AsIO5 in Cc / r2SCAN shifted to the HSE06 gap / n∞ 2.01 / high-frequency dielectric constant ε∞ 4.05 / n(589 nm) 2.08 / Δn (long-wavelength limit) 0.144 / Δn at 589 nm 0.175 / Abbe no. 19